Q: What does r²SCAN give for Hf5Sn3Se [No. 193]?
A: The intraband plasma frequency is 2.48 eV, the square root of the mean-square Fermi velocity is 3.80 ×10⁵ m/s, the resistivity–mean free path product (ρλ) is 33.7 ×10⁻¹⁶ Ω m², the smallest principal plasma frequency is 2.11 eV, the plasma frequency along the direction where it is highest is 3.09 eV and the resistivity scaling figure of merit ρλ for the best axis is 22.2 ×10⁻¹⁶ Ω m².

Task: estimate the r²SCAN result for Cu2Au2In [No. 12].
Answer: 400–700 nm absorption cross section per volume of a sphere in water in the small-particle limit 23 μm²/μm³ and 700–1350 nm absorption cross section per volume of a sphere in water in the small-particle limit 1.7 μm²/μm³

Q: What does r²SCAN give for Zr7PS12 [R-3]?
A: The principal EFG component Vzz at the P site is -1.14 ×10²¹ V/m² and the EFG asymmetry parameter η at the P site is 0.00.

Task: estimate the r²SCAN result for Ca2Ni3AlP4 [No. 115].
Answer: imaginary part of the interband dielectric function at 3 eV 12 and imaginary part of the interband dielectric function at 5 eV 11